Calculated properties

HSE06 predicts that the nitrogen interstitial neighboring the nitrogen interstitial (N_{i}–N_{i}) in m-hafnia (remark: N_i–N_i(+6) may not be converged; N_i can rearrange into a lower defect) has a binding energy of the complex for Fermi level at the host's own trapped hole's level (positive if bound) of -1.20 eV.